GaInSeTe (space group Cm, no. 8) was studied in MACE-MPA-0 (machine-learned potential), where its softest optical mode frequency at q = 0 (negative if unstable) equals 32.76 cm^-1.

Within SevenNet-l3i5 (machine-learned potential), GeNi₂Pd₂Si (space group P-6, no. 174) is found to have a softest optical mode frequency at q = 0 (negative if unstable) of 39.50 cm^-1.

Within SevenNet-0 (machine-learned potential), GePd₃Sn₂ (space group R-3m, no. 166) is found to have a softest optical mode frequency at q = 0 (negative if unstable) of -55.58 cm^-1.

FeNi₉ (space group P-6m2, no. 187) was studied in PET-OMat-S (machine-learned potential), where its softest optical mode frequency at q = 0 (negative if unstable) equals 41.11 cm^-1.

BrClCr₂Na₆O₈ (space group P4mm, no. 99) was studied in PET-OMat-S (machine-learned potential), where its softest optical mode frequency at q = 0 (negative if unstable) equals 32.89 cm^-1.

Within GGA-PBE, Ag₃Mo (space group Fm-3m, no. 225) (remark: not the ground state) is found to have a softest optical mode frequency at q = 0 (negative if unstable) of 123.4 cm^-1.

CuPt-ordered GaAlAs2 (space group R3m) (-4.5% uniaxial strain along [0001]) was studied in GGA-PBE, where its softest optical mode frequency at q = 0 (negative if unstable) equals 60.54 cm^-1.

Al₂GaInO₆ (space group Cm, no. 8) was studied in GGA-PBEsol, where its softest optical mode frequency at q = 0 (negative if unstable) equals 76.77 cm^-1.